* TlAg2SnBr8 (P-1): r2SCAN+rVV10 valence-band separation Ev1 − Ev2 within the VBM spin channel 0.02 eV
* CoPt3O8 (R-3m): r2SCAN+rVV10 valence-band separation Ev1 − Ev2 within the VBM spin channel 0.04 eV
* Ba2SrFe2O6 (I4/mmm): r2SCAN+U valence-band separation Ev1 − Ev2 within the VBM spin channel 0.00 eV
* BaGeRuO5 (C2/c): r2SCAN meta-GGA valence-band separation Ev1 − Ev2 within the VBM spin channel 0.01 eV